Computed values

r2SCAN+rVV10 run on Rb4Ge(P2S6)2 (C2/c) finished: sulfur 3p occupation number per atom = 4.6, band center ε_3p − E_VBM of occupied S states = -2.05 eV
r2SCAN meta-GGA run on Sn3Pt2PdLa3 (P-62m, no. 189) finished: platinum 5d occupation number per atom = 9.0, Pt 5d-band center vs. EF (occupied states) = -3.56 eV, tin 5s occupation number per atom = 1.4, Sn 5s-band center vs. EF (occupied states) = -7.69 eV, tin 5p occupation number per atom = 2.7, Sn 5p-band center vs. EF (occupied states) = -2.86 eV
r2SCAN meta-GGA run on SnGaSr2S5 (Cmc21, no. 36) finished: gallium 4s occupation number per atom = 1.0, Ga 4s-band center vs. EF (occupied states) = -8.57 eV, gallium 4p occupation number per atom = 1.7, tin 5s occupation number per atom = 1.6, Sn 5s-band center vs. EF (occupied states) = -6.51 eV, tin 5p occupation number per atom = 1.8
r2SCAN meta-GGA run on NiRhPt2 (Cmmm) finished: nickel 3d occupation number per atom = 8.7, Ni 3d-band center vs. EF (occupied states) = -2.17 eV, rhodium 4d occupation number per atom = 8.2, Rh 4d-band center vs. EF (occupied states) = -2.89 eV, platinum 5d occupation number per atom = 8.9, Pt 5d-band center vs. EF (occupied states) = -3.72 eV
r2SCAN meta-GGA run on Al2Ti8C3N3 (P-3m1, no. 164) finished: titanium 3d occupation number per atom = 2.7, Ti 3d-band center vs. EF (occupied states) = -2.95 eV, aluminum 3p occupation number per atom = 2.3, Al 3p-band center vs. EF (occupied states) = -2.71 eV, carbon 2p occupation number per atom = 3.3, C 2p-band center vs. EF (occupied states) = -3.28 eV
r2SCAN meta-GGA run on LaRuSi2 (P21/m) finished: lanthanum 5d occupation number per atom = 2.3, La 5d-band center vs. EF (occupied states) = -2.62 eV, lanthanum 4f occupation number per atom = 0.2, La 4f-band center vs. EF (occupied states) = -1.88 eV, ruthenium 4d occupation number per atom = 7.5, Ru 4d-band center vs. EF (occupied states) = -2.66 eV
r2SCAN meta-GGA run on CdAsO2F (P21/m) finished: cadmium 4d occupation number per atom = 9.9, band center ε_4d − E_VBM of occupied Cd states = -7.00 eV, arsenic 4s occupation number per atom = 1.4, band center ε_4s − E_VBM of occupied As states = -7.39 eV, arsenic 4p occupation number per atom = 1.7, band center ε_4p − E_VBM of occupied As states = -3.97 eV
r2SCAN meta-GGA run on bcc potassium finished: potassium 3p occupation number per atom = 6.0, K 3p-band center vs. EF (occupied states) = -16.32 eV
r2SCAN+rVV10 run on C7H9AuN4S2 (P-1) finished: gold 5d occupation number per atom = 9.6, band center ε_5d − E_VBM of occupied Au states = -3.19 eV, carbon 2p occupation number per atom = 2.6, band center ε_2p − E_VBM of occupied C states = -6.04 eV, nitrogen 2p occupation number per atom = 3.2, band center ε_2p − E_VBM of occupied N states = -5.04 eV
r2SCAN+rVV10 run on AcTl2CsCl6 (R3, no. 146) finished: cesium 5p occupation number per atom = 6.0, band center ε_5p − E_VBM of occupied Cs states = -6.51 eV, thallium 6s occupation number per atom = 1.9, band center ε_6s − E_VBM of occupied Tl states = -2.82 eV, thallium 6p occupation number per atom = 0.7, actinium 6d occupation number per atom = 1.5
r2SCAN+U run on BaCuSi4O10 (P4/ncc) finished: barium 5p occupation number per atom = 5.9, band center ε_5p − E_VBM of occupied Ba states = -10.48 eV, copper 3d occupation number per atom = 9.2, band center ε_3d − E_VBM of occupied Cu states = -3.08 eV, silicon 3p occupation number per atom = 0.9, band center ε_3p − E_VBM of occupied Si states = -5.38 eV
r2SCAN meta-GGA run on Cu3RhLa2Ge4 (P-4m2, no. 115) finished: lanthanum 5d occupation number per atom = 2.2, La 5d-band center vs. EF (occupied states) = -2.70 eV, lanthanum 4f occupation number per atom = 0.2, La 4f-band center vs. EF (occupied states) = -1.95 eV, rhodium 4d occupation number per atom = 8.4, Rh 4d-band center vs. EF (occupied states) = -2.55 eV
r2SCAN+U run on Pu2CaF11 (Ibam, no. 72) finished: plutonium 6d occupation number per atom = 1.1, Pu 6d-band center vs. EF (occupied states) = -3.93 eV, plutonium 5f occupation number per atom = 4.5, Pu 5f-band center vs. EF (occupied states) = -1.84 eV, fluorine 2p occupation number per atom = 5.5, F 2p-band center vs. EF (occupied states) = -3.01 eV
r2SCAN meta-GGA run on CaTaNi10 (Pmmm) finished: tantalum 5d occupation number per atom = 3.9, Ta 5d-band center vs. EF (occupied states) = -3.10 eV, nickel 3d occupation number per atom = 8.9, Ni 3d-band center vs. EF (occupied states) = -2.11 eV
r2SCAN meta-GGA run on In4PtRhY2 (Amm2, no. 38) finished: indium 5s occupation number per atom = 1.1, In 5s-band center vs. EF (occupied states) = -6.11 eV, indium 5p occupation number per atom = 2.2, In 5p-band center vs. EF (occupied states) = -2.96 eV
r2SCAN+U run on NiBe2Yb2Si2O10 (P21/c, no. 14) finished: ytterbium 5d occupation number per atom = 1.1, band center ε_5d − E_VBM of occupied Yb states = -3.62 eV, ytterbium 4f occupation number per atom = 13, band center ε_4f − E_VBM of occupied Yb states = -1.79 eV, nickel 3d occupation number per atom = 8.2, band center ε_3d − E_VBM of occupied Ni states = -2.69 eV